Calculated properties

Compound  Space group  Case  Theory  Remark  Surface energy [J/m2]
L12 VCo₃  -  (110) facet, top layer a half layer of Co, then VCo  r²SCAN  -  2.92
AgInSbS₄  Imma  (103) facet, top layer a half layer of Sb, then 3 S  r²SCAN  -  0.31
Pd₃As  I-4  (110) facet, top layer 2 Pd, then PdAs  r²SCAN  -  0.96
Au₄In  C2/m  (111) facet, top layer Au₄In, then Au₄In  r²SCAN  -  0.75
ZnMnSi2O6  C2/c  (100) surface, ending in O over O, Si, half a plane of O and ZnMn  r2SCAN+U  -  0.91
ZrAu2  I4/mmm  (001) surface, ending in Au over Zr  r²SCAN  -  1.67
Ba₄O₃  R-3m  (01-12) facet, top layer Ba, then a half layer of O, Ba and O  r2SCAN+rVV10  -  0.62
GaAlO3  Pna21  (010) surface, ending in 2 O over Ga  r²SCAN  -  1.58
YNiGaGe₂  Cmmm  (010) facet, top layer GaGe, then Ni  r²SCAN  -  1.28
InMoO4  P21/c  (100) surface, ending in O over Mo  r2SCAN+U  -  0.68
Ba₂Ca₂Bi₂O  I4/mmm  (001) facet, top layer Ba, then Bi  r2SCAN+rVV10  -  0.37
Ca6ZrSe8  Fm-3m  (110) surface, ending in half a plane of Se over half a plane of Ca, half a plane of Se and Ca2ZrSe4  r2SCAN+rVV10  -  0.81
B2 rhodium aluminide  -  (100) facet, top layer a half layer of Rh, then Al  r²SCAN  -  2.71
infinite-layer CaCuO₂  -  (001) facet, top layer a half layer of Ca, then CuO₂  r²SCAN  The ionisation energy lies outside the usual range, so it may be wrong  1.36
ScAlGe  Cmcm  (130) facet, top layer Ge, then Sc  r²SCAN  -  0.95
Zr₈C₂N₃  C2/m  (310) facet, top layer Zr, then a half layer of Zr and N  r²SCAN  -  2.18
SrZn₂P₂  P-3m1  (10-11) facet, top layer Zn, then P  r²SCAN  -  0.48
V2P5O16  P2/c  (001) surface, ending in O over PO  r²SCAN  -  0.76
Bi2Ga4O9  Pbam  (001) surface, ending in half a plane of Bi2O2 over 2 O  r²SCAN  -  0.78
BiInS₃  P2₁/m  (101) facet, top layer S, then S and In  r2SCAN+rVV10  -  0.39
La₂W₂Si₂C  C2/m  (100) facet, top layer a half layer of C, then La  r²SCAN  -  1.87
SrAgP  P6₃/mmc  (0001) facet, top layer a half layer of Sr, then AgP  r²SCAN  The ionisation energy lies outside the usual range, so it may be wrong  0.98
Ti8GaC4  I4/m  (310) surface, ending in Ti over Ti  r²SCAN  -  2.12
Y₅Ir₂O₁₂  C2/m  (11-2) facet, top layer O, then IrO₄  r²SCAN  -  1.05